Simulation summary

1. amorphous InGaZnO4, O atom (neighbours Ga at 1.86 Å (which has 4 O), Zn at 1.91 Å (4 O), Zn at 2.10 Å (5 O), Ga at 2.29 Å (5 O); 2.37 Å from the defect) at an O vacancy (charge +2; the missing O was bonded to 2 In, 1 Ga and 1 Zn; nearest metals Ga at 2.2 Å, Zn at 2.4 Å, In at 2.4 Å, In at 3.0 Å and Zn at 3.4 Å): DFT (r2SCAN) (remark: such values missed their lab check; a learned potential made the glass) nuclear quadrupole coupling constant C_Q of ¹⁷O -3.16 MHz, η (EFG) 0.47
2. amorphous phase of In-Ga-Zn-O with 1:1:4 cation stoichiometry, O atom (bonded to 4 Zn; 2.66 Å from the defect) at an O vacancy holding two H (charge 0; as two H on metals; the missing O was bonded to 2 Ga and 1 Zn; nearest metals Zn at 1.9 Å, Ga at 1.9 Å, Ga at 2.1 Å, Ga at 3.0 Å and Ga at 3.1 Å): LAK on r2SCAN geometries (remark: such values missed their lab check; a learned potential made the glass; includes a lasting rearrangement of the glass) nuclear quadrupole coupling constant C_Q of ¹⁷O 2.68 MHz
3. amorphous In-Ga-Zn oxide (In:Ga:Zn = 3:1:1), O atom (bonded to 1 In and 2 Ga; 3.75 Å from the defect) at an O vacancy holding one H (charge +1; as H on metal; the missing O was bonded to 2 In and 1 Zn; nearest metals In at 1.8 Å, Zn at 1.9 Å, In at 2.1 Å, In at 3.3 Å and Zn at 3.4 Å): DFT (r2SCAN) (remark: such values missed their lab check; a learned potential made the glass; includes a lasting rearrangement of the glass) nuclear quadrupole coupling constant C_Q of ¹⁷O 3.10 MHz, η (EFG) 0.25
4. amorphous Ga2O3, O atom (bonded to 3 Ga; 3.03 Å from the defect) at an O vacancy holding one H (charge +1; as H on metal; the missing O was bonded to 3 Ga; nearest metals Ga at 1.8 Å, Ga at 2.0 Å, Ga at 2.3 Å, Ga at 3.1 Å and Ga at 3.2 Å): HSE06 on r2SCAN geometries (remark: such values missed their lab check; a learned potential made the glass) nuclear quadrupole coupling constant C_Q of ¹⁷O 5.64 MHz
5. amorphous phase of In-Ga-Zn-O with 4:1:1 cation stoichiometry, O atom (bonded to 4 In at 2.11 to 2.33 Å), defect-free, melt-quenched sample 3: r2SCAN with semicore states (remark: such values missed their lab check; a learned potential made the glass) nuclear quadrupole coupling constant C_Q of ¹⁷O -1.79 MHz
6. a-Ga-Zn-O (cation ratio Ga:Zn = 5:1), O atom (bonded to 2 Ga and 2 Zn; to 1 Ga and 2 Zn without the defect; 2.40 Å from the defect) at an O vacancy (charge 0; the missing O was bonded to 3 Ga; nearest metals Ga at 1.4 Å, Ga at 1.5 Å, Ga at 2.1 Å, Ga at 3.2 Å and Ga at 3.3 Å): LAK on r2SCAN geometries (remark: such values missed their lab check; a learned potential made the glass; the sign means little, as η is near 1) nuclear quadrupole coupling constant C_Q of ¹⁷O -2.31 MHz
7. a-Ga-Zn-O (cation ratio Ga:Zn = 1:2), O atom (bonded to 4 Zn; 3.82 Å from the defect) at an O vacancy holding two H (charge +2; as one H on metal and a hydroxyl; the missing O was bonded to 2 Ga and 1 Zn; nearest metals Ga at 1.8 Å, Ga at 1.9 Å, Zn at 2.3 Å, Zn at 2.7 Å and Zn at 3.6 Å): DFT (r2SCAN) (remark: such values missed their lab check; a learned potential made the glass; the sign means little, as η is near 1) nuclear quadrupole coupling constant C_Q of ¹⁷O -2.80 MHz, η (EFG) 0.90
8. amorphous In-Ga-Zn oxide (In:Ga:Zn = 3:1:2), O atom (bonded to 1 In, 2 Ga and 1 Zn; 3.41 Å from the defect) at interstitial H (charge +1; as a hydroxyl; nearest metals Zn at 2.5 Å, Ga at 2.5 Å, In at 2.6 Å, In at 2.8 Å and In at 2.9 Å): LAK on r2SCAN geometries (remark: such values missed their lab check; a learned potential made the glass; the sign means little, as η is near 1) nuclear quadrupole coupling constant C_Q of ¹⁷O -2.49 MHz
9. a-In-Zn-O (cation ratio In:Zn = 1:5), O atom (bonded to 4 Zn at 1.90 to 2.03 Å), defect-free, melt-quenched sample 1: LAK on r2SCAN geometries (remark: such values missed their lab check; a learned potential made the glass) nuclear quadrupole coupling constant C_Q of ¹⁷O -1.07 MHz
10. amorphous In-Ga-Zn oxide (In:Ga:Zn = 2:1:1), O atom (bonded to 2 In, 1 Ga and 1 Zn; 3.07 Å from the defect) at interstitial H (charge -1; as H on metal; nearest metals In at 1.8 Å, In at 1.9 Å, Ga at 2.8 Å, In at 3.4 Å and Ga at 3.5 Å): LAK on r2SCAN geometries (remark: such values missed their lab check; a learned potential made the glass; usually not the lowest form at this charge) nuclear quadrupole coupling constant C_Q of ¹⁷O 2.56 MHz
11. a-In-Zn-O (cation ratio In:Zn = 5:1), O atom (bonded to 2 In and 1 Zn at 1.92 to 2.07 Å), defect-free, melt-quenched sample 1: LAK on r2SCAN geometries (remark: such values missed their lab check; a learned potential made the glass; the sign means little, as η is near 1) nuclear quadrupole coupling constant C_Q of ¹⁷O 4.18 MHz
12. amorphous In-Ga-Zn oxide (In:Ga:Zn = 1:3:6), O atom (bonded to 1 Ga and 3 Zn; 3.18 Å from the defect) at an O vacancy holding one H (charge -1; as H on metal; the missing O was bonded to 1 Ga and 3 Zn; nearest metals Ga at 1.7 Å, Zn at 2.0 Å, Zn at 2.7 Å, Zn at 3.1 Å and Zn at 3.2 Å): HSE06 on r2SCAN geometries (remark: such values missed their lab check; a learned potential made the glass; it may ionize in a larger cell; metals trap two of the electrons, and in HSE06 such forms are almost never as stable as charge +1) nuclear quadrupole coupling constant C_Q of ¹⁷O -2.65 MHz
13. amorphous In-Ga-Zn oxide (In:Ga:Zn = 4:2:3), O atom (bonded to 2 Ga and 2 Zn at 1.84 to 2.37 Å), defect-free, quenched sample 2: HSE06 on r2SCAN geometries (remark: such values missed their lab check; a learned potential made the glass) nuclear quadrupole coupling constant C_Q of ¹⁷O -3.19 MHz
14. amorphous phase of In-Ga-Zn-O with 1:3:2 cation stoichiometry, O atom (bonded to 1 In, 1 Ga and 1 Zn; 3.58 Å from the defect) at an O vacancy holding two H (charge +2; as one H on metal and a hydroxyl; the missing O was bonded to 2 In and 1 Ga; nearest metals Ga at 1.9 Å, In at 2.1 Å, In at 2.2 Å, Ga at 3.2 Å and Ga at 3.2 Å): LAK on r2SCAN geometries (remark: such values missed their lab check; a learned potential made the glass) nuclear quadrupole coupling constant C_Q of ¹⁷O -5.19 MHz
15. a-In-Zn-O (cation ratio In:Zn = 1:3), O atom (bonded to 1 In and 3 Zn; 3.41 Å from the defect) at interstitial H (charge -1; as a hydroxyl; nearest metals Zn at 2.2 Å, Zn at 2.4 Å, Zn at 2.4 Å, Zn at 2.4 Å and Zn at 2.4 Å): HSE06 on r2SCAN geometries (remark: such values missed their lab check; a learned potential made the glass; it may ionize in a larger cell; metals trap two of the electrons, and in HSE06 such forms are almost never as stable as charge +1) nuclear quadrupole coupling constant C_Q of ¹⁷O 2.40 MHz
16. a-In-Ga-O (cation ratio In:Ga = 1:1), O atom (bonded to 2 In and 1 Ga; 2.83 Å from the defect) at an O vacancy holding one H (charge -1; as H on metal; the missing O was bonded to 3 In; nearest metals In at 1.7 Å, In at 1.9 Å, In at 2.4 Å, Ga at 3.4 Å and In at 3.4 Å): LAK on r2SCAN geometries (remark: such values missed their lab check; a learned potential made the glass; metals trap two of the electrons, and in HSE06 such forms are almost never as stable as charge +1) nuclear quadrupole coupling constant C_Q of ¹⁷O 4.41 MHz